orthorhombic Zr3NiN in Cmcm; r²SCAN; reflectivity (450 nm) 43 %; reflectivity (550 nm) 50 %; reflectivity (633 nm) 60 %; reflectivity (650 nm) 58 %
ScCu2P2 in P-3m1; r²SCAN; electronic density of states at the Fermi level N(E_F) 0.40 per eV per atom
monoclinic SrAg9Zn3 in C2/m; r²SCAN; L* 92; CIE 1976 a* coordinate -1; CIELAB b* 4; metric chroma C*_ab 4
monoclinic Y4RuRh in C2/c; r²SCAN; elastic shear modulus 20.4 GPa; Young modulus 55.3 GPa; Poisson's ratio 0.35; crystallographic density D_x 6.15 g/cm³; bulk modulus of elasticity 62.0 GPa; universal anisotropy index (5G_V/G_R + K_V/K_R − 6) 1.8
cubic CuAlSi in F-43m; r²SCAN; unscreened plasma frequency 5.87 eV; RMS Fermi velocity 9.60 ×10⁵ m/s; ρ_0 × λ 14.2 ×10⁻¹⁶ Ω m²
orthorhombic LaRu2B6 in Immm; r²SCAN; average volume per atom 10.3 Å³ per atom
orthorhombic TmAlSi in Cmcm; r²SCAN; absorptive part ε_2 of the interband dielectric function averaged from 800 to 2500 nm 24
ScPd3In2 in P4/mmm; r²SCAN; interband part of Im ε(ω) at a photon energy of 3 eV 10; interband part of Im ε(ω) at a photon energy of 5 eV 9.1